| Compound | Symmetry | Case | Theory | Remark | Highest spin magnetic moment among all atomic sites [μ_B] |
|---|---|---|---|---|---|
| B2F8V | C2/m | - | r²SCAN+rVV10 | - | 2.451 |
| Mg3NiO4 | Cmmm | - | OFR2 | - | 1.575 |
| CoCuP2Sr2 | P-6m2 | - | r2SCAN | doubtful | 1.313 |
| Cl6CrRbV | - | (11-20) thin film, roughly 9 Å in thickness, outermost Cl sites occupied by Br | PBEsol | - | 3.173 |
| I6Mg2Mn | P-31m | 2D form, thickness 1 layer | LDA+U | - | 4.553 |
| (001) γ-MnO2 surface | C2/m | 10.5-Å-thick slab | LDA | not the ground state | 2.961 |
| CoLa2MgO6 | R-3 | - | r²SCAN+rVV10 | - | 0.848 |
| hexagonal BiK3 | P63/mmc | Te(Bi) defect, 1 in every 6 substituted | HSE06 | - | 0.018 |
| NiRhF6 | R-3 | O substituting for F, 4.17% O | r2SCAN | - | 1.805 |
| Fe3PtN | Pm-3m | - | HSE06 | - | 2.989 |
| (11-20) CuF6LiNa surface | P312 | 10.1-Å-thick slab | HSE03 | - | 1.241 |
| NdO2Rb | R-3m | - | r2SCAN | - | 2.678 |
| BaHOI | Pnma | Y substituting for Ba, 1 in 8 | SOGGA | doubtful: differences from other cells or methods may come from unequal k-meshes, smearings or other settings | 0.359 |
| AsNi2O6Sc | R3 | - | LDA+U | - | 1.652 |
| TaV3Te8 | R-3m | - | HSE06+D3(BJ) | - | 1.902 |
| (100) Br5Cs2Ni surface | I4mm | 7.5-Å-thick slab | vdW-DF-C09 | - | 0.657 |
| Cs3PoSe | P-6 | As substituting for Po (site 2 of 2), 1 in 6 | r2SCAN | doubtful | 0.777 |
| (001) perovskite CrO3Sc surface | - | 7.5-Å-thick slab | r2SCAN | not the ground state | 2.519 |
| AsCd8Mg8S4Te11 | C2 | - | PBEsol | doubtful: the moment doesn't fit the electron count, so bands are partly filled on this k-mesh | 0.309 |
| T′-phase CuLa2O4 | - | Mo(La) defect, 1 in every 10 substituted | PBEsol | doubtful: the result may have an error that comes from the set-up or the analysis | 0.415 |
| Cl4ORe | I4 | - | optB86b-vdW | - | 0.680 |
| CuPbF6 | P-1 | - | PBEsol | - | 0.777 |
| Ni2Mo3O8 | P63mc | Nb substituting for Mo, 1 in 6 | HSE06 | - | 1.745 |
| (10-10) AlCu2FeO4 surface | P-3m1 | 4.9-Å-thick slab | HSE06 | - | 4.018 |